Within HSE06+D3(BJ), Bi at the Te position (Bi_Te) (site 1 of 2) in In4Te2SeS (space group #160) (1 out of 8) is found to have a calculated gap between the highest occupied and lowest unoccupied levels of 0.000 eV.
Within DD-r²SCANH, Sb at the S position (Sb_S) in CdCuAgSiS4 (space group #82) (1 out of 16) is found to have a calculated gap between the highest occupied and lowest unoccupied levels of 0.000 eV.
Within optB88-vdW, Bi at the Te position (Bi_Te) (next to 3 Cd and 1 Hg) in HgCd5Se4Te2 (space group #8) (1 out of 6) is found to have a calculated gap between the highest occupied and lowest unoccupied levels of 0.000 eV.
A neutral Pd-on-Te antisite in SrPdTe (space group P63/mmc) (24-atom cell) was studied in OFR2, where its calculated gap between the highest occupied and lowest unoccupied levels equals 0.000 eV.